Simulation summary

1. hydroxylated α-cristobalite SiO₂(101) with 4.9 single silanols per nm², reaction O-H* + Y(MeCp)3 → O-Y(MeCp)2* + MeCpH (first ligand exchange), cell cross-section 1.63 nm² parallel to the surface: transition-state theory on HSE06-D3(BJ)//r²SCAN+rVV10 (remark: r2SCAN+rVV10 missed its lab check on barriers) lg(k/s⁻¹), adsorbed state → TS, at 100 °C 5.9, lg(k/s⁻¹), adsorbed state → TS, at 200 °C 7.4, lg(k/s⁻¹), adsorbed state → TS, at 300 °C 8.3, lg(k/s⁻¹), adsorbed state → TS, at 400 °C 8.9
2. otherwise clean Si(001) surface in its 2×1 reconstruction under −3.0% in-plane strain, reaction BH2* → BH* + H* (decomposition of an adsorbed fragment; the group's H moves to a surface Si atom that is three or more bonds from its site, and its B atom bonds to a surface Si atom that is two bonds from its site) at the two atoms of one dimer (Si-BH2 and Si-H), cell cross-section 2.22 nm² parallel to the surface: transition-state theory on RPBE//r²SCAN+rVV10 (remark: r2SCAN+rVV10 missed its lab check on barriers; a state with two lone dangling bonds may have a lower, spin-polarized form; the surface rearranged as it relaxed) lg(k/s⁻¹) at 400 °C 1.4, lg(k/s⁻¹) at 600 °C 4.2, lg(k/s⁻¹) at 800 °C 6.0, lg(k/s⁻¹) at 1000 °C 7.2
3. H-terminated 4H-SiC(0001) with bilayer steps, reaction H* + H* → H2(g) (recombinative desorption) at an atom of a step's edge and the lower terrace's nearest (C-H and Si-H), cell cross-section 2.62 nm² parallel to the surface: transition-state theory on r²SCAN+rVV10 (remark: this method missed its lab check on barriers) lg(k/s⁻¹) at 1100 °C 1.4, lg(k/s⁻¹) at 1350 °C 3.5, lg(k/s⁻¹) at 1600 °C 5.1
4. clean Si(001)-2×1, strained by +3.0% in its plane, reaction Ge (second layer) + Si (top layer) → Ge (top layer) + Si (second layer) (direct exchange between the top two layers; the two bonded atoms swap places directly, with no adatom or vacancy to help), 2.51 nm² cell: transition-state theory on RPBE//r²SCAN+rVV10 (remark: not checked against measurements; a bare dimer is flat rather than buckled in some state; a higher saddle may lie on the way; a structure isn't fully relaxed; on this stretched face a flat dimer may be lower; other bonds change too) lg(k/s⁻¹) at 400 °C 2.2, lg(k/s⁻¹) at 600 °C 4.8, lg(k/s⁻¹) at 800 °C 6.4, lg(k/s⁻¹) at 1000 °C 7.5